DFT results

low-density amorphous structure of InGaZnO₄ at 4.75 grams per cubic centimetre, O atom (of a hydroxyl; neighbours Zn at 1.91 Å (which has 3 O), Ga at 1.95 Å (4 O); H at 0.972 Å; 0.97 Å from the defect) at interstitial H (charge +1; as a hydroxyl; nearest metals Zn at 2.4 Å, Ga at 2.5 Å, Zn at 2.7 Å, Zn at 3.3 Å and Zn at 3.3 Å) by DFT (r2SCAN) (remark: not checked against measurements; a learned potential made the glass; includes a lasting rearrangement of the glass; without the cell's charged background, about 0.2 eV higher per unit of positive charge; with the core hole its sign may differ) => initial-state O 1s core-level binding energy shift relative to the O average in the defect-free film 1.19 eV, initial-state O 1s core-level binding energy shift relative to the same atom in the defect-free structure 1.30 eV